compound	space group	case	theory	result
barium zirconium titanium oxide Ba₃ZrTi₂O₉	Cmm2	substitutional N impurity at the O site (next to 2 Ti), 1-in-18 replacement	PBEsol	substitution energy E_sub 5.10 eV
ScSbSeTe2	R3m	sheet, 1 layer	HSEsol	computed lowest direct bandgap 1.535 eV
tungsten molybdenum nitride WMoN	I4₁md	-	PBEsol	lattice parameter along the a axis 4.236 Å; c 7.931 Å
HfZr2TiSi4	Pm	neutral O interstitial, 32-atom cell	PBEsol	DOS within ~0.4 eV of EF 0.377 states/eV per atom